K2CdThTe2S2 (No. 10) | GGA-PBEsol | atomic volume 31.2 Å³ per atom
BeCdSi2As4 (No. 82), uniaxial strain ∥ [001]: -0.75% | PET-OMAD-S (machine-learned potential) | atomic volume 21.1 Å³ per atom
Sn3Te2Se (No. 155) | r2SCAN+SOC | atomic volume 30.6 Å³ per atom
W2P3 (P-6m2) | rev-vdW-DF2 | atomic volume 15.7 Å³ per atom
NaBeP (No. 187) | SCAN | atomic volume 17.3 Å³ per atom
InGeTe2 (No. 166), under biaxial strain of -1.5% in the (0001) plane | rev-vdW-DF2 | atomic volume 29.1 Å³ per atom
Co2Sn3Ge (Pn-3m) | DFT-LDA | atomic volume 17.7 Å³ per atom
B2PSb (No. 160), under biaxial strain of +4.5% in the (0001) plane | PET-OMat-S (machine-learned potential) | atomic volume 16.2 Å³ per atom